Computed values

| Crystal | Case | Functional | Remark | Result |
|---|---|---|---|---|
| Si(NH2)(OH)2-N(SiH3)2 + NH4⁺/HF2⁻ reaction in water (Si–N cleavage, silicon nitride cluster model) | 3 additional explicit water molecules, 1 M preassociated etchant, associative pathway | ωB97M-V/SMD//B3LYP-D4 | this method missed its lab check | ΔG(separated reactants → adduct IM3) at 25 °C -14.3 kJ/mol; Gibbs free energy change at 25 °C on going from the separated reactants to transition state 4 (breaking of the Si-N bond) -7.3 kJ/mol; free energy of the product complex with respect to the isolated reactants at 25 °C -48.3 kJ/mol |
| the aqueous cleavage of the Mo-O bond of MoO2(OH)-OMoO2OH (a cluster model of MoO3) by acetic acid | 3 further explicit waters, etchant at 1 mol/L, a path on which the metal first binds the new group | LC-ωPBE-D3(BJ)/SMD//B3LYP-D4 | this method missed its lab check; includes the metal's uptake of water; the metal may hold too few waters; forms with a further bridge, which can be much lower, were left out | IM3 free energy (ΔG) measured from the separate reactants at 25 °C with a new group other than water attached to the metal before bond cleavage 14.6 kJ/mol; free energy of the product complex with respect to the isolated reactants at 25 °C 15.6 kJ/mol |
| OH⁻-mediated Ge–O cleavage of Ge(OH)F2-OSiH3, a cluster model of oxidized SiGe, in aqueous solution | microsolvated by 3 extra waters, 1 mol/L etchant, associative route | PBE0-D3(BJ)/SMD//B3LYP-D4 | this method missed its lab check | ΔG(separated reactants → adduct IM3) at 25 °C -60.7 kJ/mol; Gibbs energy ΔG of the 2-fold H-transfer transition state TS4 referenced to the separate reactants at 25 °C -32.7 kJ/mol; ΔG of adduct intermediate IM4 with respect to the separate reactants at 25 °C -46.8 kJ/mol; free energy of TS5 (Ge-O bond breaking) at 25 °C with respect to the separated reactants -45.6 kJ/mol; free energy of the product complex with respect to the isolated reactants at 25 °C -82.4 kJ/mol |
| HF attack on a Si(OH)F2-OSiH3 cluster representing SiO2 with Si–O bond rupture in aqueous medium | +1 explicit H2O, [etchant] = 1 M, associative route | ωB97M-V/C-PCM//B3LYP-D4 | this method missed its lab check | ΔG(separated reactants → adduct IM3) at 25 °C 29.1 kJ/mol; free energy of the product complex with respect to the isolated reactants at 25 °C 25.1 kJ/mol |
| the aqueous cleavage of the Si-N bond of SiF3-N(CH3)2 (a cluster model of SiCN) by water (helped by H3PO4) | 3 further explicit waters, etchant at 1 mol/L, associative path | LC-ωPBE-D3(BJ)/SMD//B3LYP-D4 | this method missed its lab check | ΔG(separated reactants → adduct IM3) at 25 °C -56.3 kJ/mol; free energy of the product complex with respect to the isolated reactants at 25 °C -99.4 kJ/mol |
| attack of OH⁻ on SiF3-OHf(OH)3 (a cluster representing hafnium silicate) that breaks the Si–O bond in water | microsolvated by 3 extra waters, 1 mol/L etchant, associative route | PBE0-D3(BJ)/SMD//B3LYP-D4 | this method missed its lab check; includes the metal's uptake of water; the metal may hold too few waters; forms with a further bridge, which can be much lower, were left out | ΔG(separated reactants → adduct IM3) at 25 °C -69.8 kJ/mol; Gibbs free energy change at 25 °C on going from the separated reactants to transition state 4 (breaking of the Si-O bond) -37.5 kJ/mol; free energy of the product complex with respect to the isolated reactants at 25 °C -70.0 kJ/mol |
| attack of two HF on the Si–N bond of Si(OSiH3)(NH2)2–NHSiH3 (SiON cluster model) in water | 3 additional explicit water molecules, 1 M preassociated etchant, associative pathway | PBE0-D3(BJ)/SMD//B3LYP-D4 | this method missed its lab check | ΔG(separated reactants → adduct IM3) at 25 °C -52.9 kJ/mol; Gibbs energy ΔG of the 2-fold H-transfer transition state TS4 referenced to the separate reactants at 25 °C -42.8 kJ/mol; ΔG of adduct intermediate IM4 with respect to the separate reactants at 25 °C -65.0 kJ/mol; Gibbs energy at 25 °C of transition state 5 (2 hydrogen transfers) with respect to the infinitely separated reactants -49.6 kJ/mol; ΔG(INT5, adduct) at 25 °C relative to separated reactants -78.7 kJ/mol; ΔG‡ of the Si-N bond-breaking transition state TS6 with respect to the separated reactants at 25 °C -60.1 kJ/mol |
| Ge-Si bond oxidation by H2O2 + F⁻ (aqueous, SiGe cluster model Ge(OH)3-SiH3) | 3 additional explicit water molecules, 1 M preassociated etchant, stepwise oxidation | ωB97M-V/SMD//B3LYP-D4 | this method missed its lab check | G(Int3) − G(separated reactants), bond broken, nothing in its place, 25 °C -47.6 kJ/mol; Gibbs free energy change at 25 °C on going from the separated reactants to transition state 4 (breaking of the Si-F bond) 4.5 kJ/mol; Gibbs energy of the fourth intermediate relative to the separated reactants (with the bond broken and nothing in its place, 25 °C) -18.9 kJ/mol; Gibbs energy of the fifth transition state relative to the separated reactants (Ge-O forms, O-O breaks and H transfer, 25 °C) 41.7 kJ/mol; free energy of the product complex with respect to the isolated reactants at 25 °C -453.3 kJ/mol |
| Ge-Si bond oxidation in an aqueous medium with H2O2 as the oxidizing agent (SiGe represented by a Ge(SiH3)(OH)2-SiH3 cluster) | oxidation via a stepwise pathway, no additional explicit solvent water, etchant at 1 M | ωB97M-V/SMD//B3LYP-D4 | this method missed its lab check | G(Int3) − G(separated reactants), bond broken, nothing in its place, 25 °C 31.3 kJ/mol; Gibbs energy of the fourth transition state relative to the separated reactants (Ge-O forms, O-O breaks and H transfer, 25 °C) 82.9 kJ/mol; free energy of the product complex with respect to the isolated reactants at 25 °C -448.3 kJ/mol |
| aqueous cleavage of the Si-H bond of SiH(NH2)2-H (a cluster model of hydrogen-rich nitride or polysilazane) by F⁻ | microsolvated by 3 extra waters, 1 mol/L etchant, associative route | PBE0-D3(BJ)/SMD//B3LYP-D4 | this method missed its lab check | INT3 free energy at 25 °C referenced to infinitely separated reactants (after bond scission, with a new group on the reaction center) 28.7 kJ/mol; ΔG(TS4) vs. separated reactants (Si-N breaks, H transfer, 25 °C) 34.1 kJ/mol; free energy of the product complex with respect to the isolated reactants at 25 °C -40.4 kJ/mol |
| aqueous etch step in which HF and H3O⁺ together break the Si-O bond of the Al-silicate cluster SiF3-OAl(OH)2(H2O) | 3 additional explicit water molecules, 1 M preassociated etchant, associative pathway | LC-ωPBE-D3(BJ)/SMD//B3LYP-D4 | this method missed its lab check; includes the metal's uptake of water; the metal may hold too few waters; forms with a further bridge, which can be much lower, were left out | ΔG(separated reactants → adduct IM3) at 25 °C -66.2 kJ/mol; Gibbs energy ΔG of the 2-fold H-transfer transition state TS4 referenced to the separate reactants at 25 °C -60.7 kJ/mol; ΔG of adduct intermediate IM4 with respect to the separate reactants at 25 °C -77.1 kJ/mol; free energy of TS5 (Si-O bond breaking) at 25 °C with respect to the separated reactants -25.7 kJ/mol; free energy of the product complex with respect to the isolated reactants at 25 °C -45.1 kJ/mol |
| H3O⁺-mediated Si–O bond hydrolysis in Si(OH)F2–OSiH3 (SiO2 cluster model) in aqueous solution | microsolvated by 2 extra waters, 1 mol/L etchant, associative route | PBE0-D3(BJ)/SMD//B3LYP-D4 | this method missed its lab check; probably too high, as the hydronium must stay beside the bond | ΔG(separated reactants → adduct IM3) at 25 °C 70.6 kJ/mol; Gibbs free energy change at 25 °C on going from the separated reactants to transition state 4 (breaking of the Si-O bond) 73.2 kJ/mol; free energy of the product complex with respect to the isolated reactants at 25 °C 41.3 kJ/mol |
| zirconium–oxygen bond rupture by H2O2 in water, with the oxygen–oxygen bond preserved, for the Zr(OH)3–OSi(OH)3 cluster representing zirconium silicate | extra explicit waters: 3, etchant: 1 M, path: new group binds to the metal first | PBE0-D3(BJ)/SMD//B3LYP-D4 | this method missed its lab check; includes the metal's uptake of water; the metal may hold too few waters; forms with a further bridge, which can be much lower, were left out | IM3 free energy (ΔG) measured from the separate reactants at 25 °C with a new group other than water attached to the metal before bond cleavage -47.1 kJ/mol; Gibbs energy ΔG of the 2-fold H-transfer transition state TS4 referenced to the separate reactants at 25 °C -11.5 kJ/mol; free energy of intermediate INT4 relative to the separated reactants, unbroken bond and a new non-water ligand bound to the metal, 25 °C -14.4 kJ/mol; free energy of TS5 (Zr-O bond breaking) at 25 °C with respect to the separated reactants -0.6 kJ/mol; free energy of the product complex with respect to the isolated reactants at 25 °C -15.9 kJ/mol |
| HF attack on a Zr(OH)3-OZr(OH)3 cluster representing ZrO2 with Zr–O bond rupture in aqueous medium | extra explicit waters: 4, etchant: 1 M, path: new group binds to the metal first | LC-ωPBE-D3(BJ)/SMD//B3LYP-D4 | this method missed its lab check; includes the metal's uptake of water; the metal may hold too few waters; forms with a further bridge, which can be much lower, were left out | IM3 free energy (ΔG) measured from the separate reactants at 25 °C with a new group other than water attached to the metal before bond cleavage -83.7 kJ/mol; Gibbs free energy change at 25 °C on going from the separated reactants to transition state 4 (breaking of the Zr-O bond) -81.9 kJ/mol; free energy of the product complex with respect to the isolated reactants at 25 °C -111.0 kJ/mol |
| breaking of the Si-O bond in a cluster model of SiO2, Si(OH)F2-OSi(OH)3, on reaction with H2F3⁻ in the aqueous phase | microsolvated by 3 extra waters, 1 mol/L etchant, associative route | LC-ωPBE-D3(BJ)/SMD//B3LYP-D4 | this method missed its lab check | ΔG(separated reactants → adduct IM3) at 25 °C -22.7 kJ/mol; ΔG‡ of TS4 (H transfer) measured from the separated reactants at 25 °C -15.0 kJ/mol; ΔG of adduct intermediate IM4 with respect to the separate reactants at 25 °C -15.3 kJ/mol; Gibbs free energy of the 5th TS referenced to reactants at infinite separation, Si–O bond cleavage and H transfer, T = 25 °C -1.1 kJ/mol; free energy of the product complex with respect to the isolated reactants at 25 °C -12.7 kJ/mol |
| In–P bond-breaking step in the wet etching of InP (modeled by the In(OH)2(H2O)-PH2 cluster) by CH3COOH(aq) | extra explicit waters: 3, etchant: 1 M, path: new group binds to the metal first | ωB97M-V/C-PCM//B3LYP-D4 | this method missed its lab check; includes the metal's uptake of water; the metal may hold too few waters | IM3 free energy (ΔG) measured from the separate reactants at 25 °C with a new group other than water attached to the metal before bond cleavage -20.2 kJ/mol; Gibbs free energy change at 25 °C on going from the separated reactants to transition state 4 (breaking of the In-O bond) -2.5 kJ/mol; free energy of intermediate INT4 relative to the separated reactants, unbroken bond and a new non-water ligand bound to the metal, 25 °C -18.0 kJ/mol; free energy of TS5 (In-P bond breaking) at 25 °C with respect to the separated reactants -12.1 kJ/mol; free energy of the product complex with respect to the isolated reactants at 25 °C -25.2 kJ/mol |
| hydrolysis of the Si–O bond in the SiO2 cluster model Si(OH)F2-OSiH3 by H2O in aqueous solution | in neat water with 4 additional explicit waters, associative route | ωB97M-V/C-PCM//B3LYP-D4 | this method missed its lab check | ΔG(separated reactants → adduct IM3) at 25 °C 46.3 kJ/mol; free energy of the product complex with respect to the isolated reactants at 25 °C 24.1 kJ/mol |
| aqueous cleavage of the Ge-O bond of Ge(OH)3-OSiH3 (a cluster model of SiGe's oxide) by oxalic acid | microsolvated by 3 extra waters, 1 mol/L etchant, associative route | ωB97M-V/SMD//B3LYP-D4 | this method missed its lab check | ΔG(separated reactants → adduct IM3) at 25 °C -1.8 kJ/mol; ΔG of adduct intermediate IM4 with respect to the separate reactants at 25 °C 6.6 kJ/mol; ΔG(TS5) vs. separated reactants (H transfer, 25 °C) 19.2 kJ/mol; ΔG(INT5, adduct) at 25 °C relative to separated reactants 17.7 kJ/mol; Gibbs free energy change ΔG from the free reactants to the 6th intermediate (adduct) at 25 °C 33.9 kJ/mol; Gibbs free energy of TS7 relative to separated reactants (Ge–O cleavage, 25 °C) 35.1 kJ/mol |
| Si-Si bond-cleavage reaction of SiH2(NH2)-SiH3 with HF2⁻ in aqueous medium (Si-rich silicon nitride cluster model) | microsolvated by 3 extra waters, 1 mol/L etchant, associative route | ωB97M-V/C-PCM//B3LYP-D4 | this method missed its lab check | INT3 free energy at 25 °C referenced to infinitely separated reactants (after bond scission, with a new group on the reaction center) -5.5 kJ/mol; ΔG‡ of TS4 (H transfer) measured from the separated reactants at 25 °C 12.9 kJ/mol; free energy of the product complex with respect to the isolated reactants at 25 °C -122.2 kJ/mol |
| the aqueous cleavage of the Si-N bond of Si(NH2)(OH)2-N(SiH3)2 (a cluster model of silicon nitride) by HO2⁻ (keeping its O-O bond) | 3 further explicit waters, etchant at 1 mol/L, associative path | LC-ωPBE-D3(BJ)/SMD//B3LYP-D4 | this method missed its lab check | ΔG(separated reactants → adduct IM3) at 25 °C 1.8 kJ/mol; ΔG of adduct intermediate IM4 with respect to the separate reactants at 25 °C 40.9 kJ/mol; free energy of TS5 (Si-N bond breaking) at 25 °C with respect to the separated reactants 44.6 kJ/mol; free energy of the product complex with respect to the isolated reactants at 25 °C -25.4 kJ/mol |